Calculated properties

| Crystal | Space group | Functional | Remark | Result |
|---|---|---|---|---|
| trigonal TaSnMnS6 | P3m1 | rVV10 | - | incompressibility 42 GPa |
| tetragonal AlAuSe2 | P42/m | DFT-LDA | - | C13 9.93 GPa; C33 63.25 GPa; C44 4.54 GPa; Poisson's ratio (Voigt–Reuss–Hill average) 0.334; polycrystalline P-wave velocity 2.251 km/s; polycrystalline transverse sound velocity 1.123 km/s |
| orthorhombic Cu2ZrSi2 | Fmmm | DFT (PBEsol) | doubtful: it relaxed to a cell whose proportions differ from the given one's by over 8% | V/N 14.0 Å3/atom |
| La4N2O3 | C2/m | vdW-DF3-opt2 | - | calculated bandgap 1.57 eV |